compound	system	method	remark	result
a-SiCN:H (21 at.% H, Si46N32C26H28)	one Cl2 molecule, solute at rest in its lowest-energy site in one amorphous cell, centred 2.22 Å from the nearest atom of the solute-free host, minimum solute–host separation r(Cl–H) = 2.02 Å	r2SCAN+rVV10	the glass is a bond-switching model; for the intact gas, which may also react with the glass; the gas is partly an ion, which semilocal DFT favours	highest harmonic frequency from the guest-only partial Hessian 370 cm⁻¹; 2nd highest guest harmonic frequency in the frozen-host approximation 220 cm⁻¹; 3rd highest guest harmonic frequency in the frozen-host approximation 200 cm⁻¹; guest harm. vib. freq. (4th highest, glass fixed) 140 cm⁻¹; guest harm. vib. freq. (5th highest, glass fixed) 90 cm⁻¹; guest harm. vib. freq. (6th highest, glass fixed) 70 cm⁻¹
amorphous SiOCN with 11% H (modelled as Si40O40N18C10H14)	one Ar atom, at one cell's bottleneck, in a ring of 7 Si, 2 N and 5 O atoms, centred 1.81 Å from the nearest atom of the undisturbed glass, closest contact Ar to O 2.50 Å, at the transition state	r2SCAN+rVV10	the glass is a bond-switching model	highest harmonic frequency from the guest-only partial Hessian 320 cm⁻¹; 2nd highest guest harmonic frequency in the frozen-host approximation 190 cm⁻¹
Si4O5N2 glass	one triplet O2 molecule, at one cell's bottleneck, in a ring of 6 Si, 3 N and 3 O atoms, centred 1.85 Å from the nearest atom of the undisturbed glass, closest contact O to O 2.47 Å, at the transition state	r2SCAN+rVV10	a learned potential made the glass; the search can miss sites where the gas takes an electron or reacts	highest harmonic frequency from the guest-only partial Hessian 1600 cm⁻¹; 2nd highest guest harmonic frequency in the frozen-host approximation 290 cm⁻¹; 3rd highest guest harmonic frequency in the frozen-host approximation 250 cm⁻¹; guest harm. vib. freq. (4th highest, glass fixed) 200 cm⁻¹; guest harm. vib. freq. (5th highest, glass fixed) 190 cm⁻¹
hydrogen-containing amorphous carbon (36 at.% H, cell formula C96H54)	one HCl molecule, at one cell's bottleneck, in a ring of 27 C atoms, centred 1.48 Å from the nearest atom of the undisturbed glass, closest contact H to C 1.45 Å, at the transition state	r2SCAN+rVV10	the glass is a bond-switching model; for the intact gas, which may also react with the glass	highest harmonic frequency from the guest-only partial Hessian 1980 cm⁻¹; 2nd highest guest harmonic frequency in the frozen-host approximation 900 cm⁻¹; 3rd highest guest harmonic frequency in the frozen-host approximation 520 cm⁻¹; guest harm. vib. freq. (4th highest, glass fixed) 370 cm⁻¹; guest harm. vib. freq. (5th highest, glass fixed) 240 cm⁻¹
H-free amorphous silicon oxycarbide with 9 at.% C (Si42C10O64 model)	one Xe atom, transition-state structure in a ring of 10 Si, 1 C and 9 O atoms at the bottleneck of a single cell, with a closest contact of 2.75 Å (Xe–O), centered 2 Å from the nearest atom in the unperturbed amorphous network	r2SCAN+rVV10	the glass is a bond-switching model	highest harmonic frequency from the guest-only partial Hessian 160 cm⁻¹; 2nd highest guest harmonic frequency in the frozen-host approximation 60 cm⁻¹
normal-density amorphous SiO2 generated by bond switching	one CO2 molecule, solute at rest in its lowest-energy site in one amorphous cell, centred 2.85 Å from the nearest atom of the solute-free host, minimum solute–host separation r(C–O) = 2.87 Å	r2SCAN+rVV10	the glass is a bond-switching model	highest harmonic frequency from the guest-only partial Hessian 2400 cm⁻¹; 2nd highest guest harmonic frequency in the frozen-host approximation 1350 cm⁻¹; 3rd highest guest harmonic frequency in the frozen-host approximation 640 cm⁻¹; guest harm. vib. freq. (4th highest, glass fixed) 630 cm⁻¹; guest harm. vib. freq. (5th highest, glass fixed) 130 cm⁻¹; guest harm. vib. freq. (6th highest, glass fixed) 90 cm⁻¹
hydrogenated amorphous silicon carbonitride (SiCN:H) with 39% H (modelled as Si36N22C28H54)	one NO molecule, at one cell's bottleneck, centred 1.97 Å from the nearest atom of the undisturbed glass, closest contact N to H 2.09 Å, at the transition state	r2SCAN+rVV10	the glass is a bond-switching model; the search can miss sites where the gas takes an electron or reacts	highest harmonic frequency from the guest-only partial Hessian 1950 cm⁻¹; 2nd highest guest harmonic frequency in the frozen-host approximation 220 cm⁻¹; 3rd highest guest harmonic frequency in the frozen-host approximation 170 cm⁻¹; guest harm. vib. freq. (4th highest, glass fixed) 160 cm⁻¹; guest harm. vib. freq. (5th highest, glass fixed) 120 cm⁻¹
amorphous Si:H at 10 at.% H concentration (cell composition H12Si108)	one NO molecule, solute at rest in its lowest-energy site in one amorphous cell, centred 2.51 Å from the nearest atom of the solute-free host, minimum solute–host separation r(N–H) = 2.36 Å	r2SCAN+rVV10	a learned potential made the glass; the search can miss sites where the gas takes an electron or reacts; for the intact gas, which may also react with the glass	highest harmonic frequency from the guest-only partial Hessian 1910 cm⁻¹; 2nd highest guest harmonic frequency in the frozen-host approximation 150 cm⁻¹; 3rd highest guest harmonic frequency in the frozen-host approximation 110 cm⁻¹; guest harm. vib. freq. (4th highest, glass fixed) 100 cm⁻¹; guest harm. vib. freq. (5th highest, glass fixed) 70 cm⁻¹; guest harm. vib. freq. (6th highest, glass fixed) 60 cm⁻¹